DFT results

When Li₃Al₂P₃O₁₂ (No. 5) is calculated with HSE06 hybrid DFT, the computed E_gap is 6.7 eV. We ran r2SCAN meta-GGA on sodium lanthanum double tungstate (NaLaW₂O₈) (No. 82) and found that its computed E_gap is 4.6 eV. Measurements on NaLaW2O8 (I41/a) find an optical gap of 4.07 eV (powder, UV absorption spectroscopy). We ran GW (G₀W₀@r2SCAN) on YLaGeI₂ (No. 160) (start: r²SCAN) and found that its computed E_gap is 0.9 eV. We ran r2SCAN+rVV10 on YO₂H₂F (No. 59) and found that its computed E_gap is 5.4 eV. When Zr6CoSb2 (P-62m) is calculated with GGA-PBE, the computed E_gap is 0.0 eV. When lutetium sesquiselenide (Lu₂Se₃) (No. 12) is calculated with r2SCAN+rVV10, the computed E_gap is 0.9 eV. We ran r2SCAN+U on C2/c iron(II) metasilicate clinopyroxene and found that its computed E_gap is 2.7 eV. When Hf₂SrRaO₆ (No. 132) is calculated with r2SCAN meta-GGA, the computed E_gap is 4.3 eV. We ran r2SCAN+U on tetragonal spinel FeMn₂O₄ and found that its computed E_gap is 0.0 eV. When Cu₃Ba₄TeO₁₂ (No. 12) is calculated with r2SCAN meta-GGA, the computed E_gap is 0.8 eV. When rubidium hexafluoroniobate(V) (RbNbF₆) (No. 225) is calculated with HSE06 hybrid DFT, the computed E_gap is 7.8 eV. We ran HSE06 hybrid DFT on NaCuZr2S5 (C2/m) and found that its computed E_gap is 1.4 eV. When Rb3Lu2Cl9 (P-3m1) is calculated with HSE06 hybrid DFT, the computed E_gap is 6.1 eV. When LiClO₄·3H₂O (No. 186) is calculated with evGW0, the computed E_gap is 10.2 eV. When Ga₂NaH₇ (No. 5) is calculated with HSE06 hybrid DFT, the computed E_gap is 5.7 eV. When MnF2 (P-1) is calculated with r2SCAN+U, the computed E_gap is 3.1 eV. As measured, MnF2 (phase not stated) has a band gap of 9.9 eV (polymorph uncertain). We ran HSE06 hybrid DFT on Th₂KSbTe₃ (No. 9) and found that its computed E_gap is 1.0 eV. When CdNaCsO₂ (No. 62) is calculated with r2SCAN meta-GGA, the computed E_gap is 2.0 eV. When Rb2Sn2O3 (R-3m) is calculated with DD-r2SCANH with spin-orbit coupling, the computed E_gap is 2.2 eV. We ran r2SCAN+rVV10 on Tl₂C₆S (No. 164) and found that its computed E_gap is 0.0 eV. We ran r2SCAN meta-GGA on CoNa₂O₃ (No. 8) and found that its computed E_gap is 0.0 eV. We ran r2SCAN meta-GGA on Sr3Pt17Au5 (C2/m) and found that its computed E_gap is 0.0 eV. We ran HSE06 hybrid DFT on BaNa₄O₃ (No. 44) and found that its computed E_gap is 3.1 eV. When dipotassium hexafluorostannate (K₂SnF₆) (No. 225) (without spin polarization) is calculated with r2SCAN meta-GGA, the computed E_gap is 6.6 eV.